DFT results

According to DFT (PBEsol), the band of the O-C stretch of CH3 bonded to O (the 2nd highest in wavenumber of 3 such; one mode per cell) at the reacting site before the step O-Hf(OMe)3* + H2O → O-Hf(OH)(OMe)2* + MeOH (earlier: Hf(OMe)4 monomer binds at O-H and loses OMe as MeOH) on hydroxylated α-cristobalite SiO2(101) (single silanols, 4.9 OH/nm²) (1.6 nm² cell) (remark: not checked against measurements; rough, from few k-points) has an infrared intensity (per cell, summed over both in-plane directions) of 210 km/mol.